Computed values

rhombohedral RuCoO3 (space group R-3, no. 148)
functional: SevenNet-0 (machine-learned potential)
elastic constant C11: 148.3 GPa
elastic constant C12: 144.7 GPa
elastic constant C13: 123.4 GPa
elastic constant C33: 176.3 GPa
elastic constant C44: 38.40 GPa

Pd2Sn3Pb (space group Pn-3m)
functional: PET-OMat-S (machine-learned potential)
elastic constant C11: 68.10 GPa
elastic constant C12: 59.89 GPa
elastic constant C44: -1.29 GPa

tetragonal Al3Mo2Cu (space group P4/mmm, no. 123), using the Ti3Mo2Cu cell parameters
functional: r²SCAN
remark: doubtful
elastic constant C11: 36.37 GPa
elastic constant C12: 81.49 GPa
elastic constant C13: 150.6 GPa

RuCo4NiPt2 (space group R-3m)
functional: PET-OMat-S (machine-learned potential)
elastic constant C11: 288.3 GPa
elastic constant C12: 163.7 GPa
elastic constant C13: 101.9 GPa
elastic constant C33: 352.3 GPa
elastic constant C44: 3.74 GPa

rhombohedral Cs2SrBe2F8 (space group R-3m, no. 166)
functional: SevenNet-0+D3(BJ) (machine-learned potential)
elastic constant C11: 41.83 GPa
elastic constant C12: 43.30 GPa
elastic constant C13: 17.74 GPa
elastic constant C33: 44.52 GPa
elastic constant C44: 17.40 GPa

rhombohedral Ca2ZnSeO6 (space group R3, no. 146), using the Ca2ZnWO6 cell parameters
functional: MACE-MPA-0 (machine-learned potential)
elastic constant C11: 65.03 GPa
elastic constant C12: -19.83 GPa
elastic constant C13: -143.8 GPa
elastic constant C33: -202.7 GPa
elastic constant C44: 15.93 GPa

rhombohedral WMo2Ni (space group R-3m, no. 166)
functional: PET-OMat-S (machine-learned potential)
elastic constant C11: 205.9 GPa
elastic constant C12: 361.1 GPa
elastic constant C13: 129.3 GPa
elastic constant C33: 389.0 GPa
elastic constant C44: -60.73 GPa

tetragonal Ba2Cu4Zn3Ga (space group P-4m2, no. 115)
functional: SevenNet-0 (machine-learned potential)
elastic constant C11: 62.77 GPa
elastic constant C12: 26.83 GPa
elastic constant C13: 36.86 GPa
elastic constant C33: 50.23 GPa
elastic constant C44: -43.79 GPa